First-principles data

## SO2 (Aea2)
BSE on r2SCAN results
linear dichroism in S K-edge XAS: 0.88 Mb
BSE depth of the lowest-energy S K-edge XAS peak below the CBM: 5.9 eV

## cubic zinc sulfide
BSE on r2SCAN results
linear dichroism in S K-edge XAS: 0.00 Mb
BSE depth of the lowest-energy S K-edge XAS peak below the CBM: -1.1 eV

## orthorhombic sulfur tetrafluoride (Fdd2, #43)
BSE on r2SCAN results
linear dichroism in S K-edge XAS: 1.35 Mb
BSE depth of the lowest-energy S K-edge XAS peak below the CBM: 7.7 eV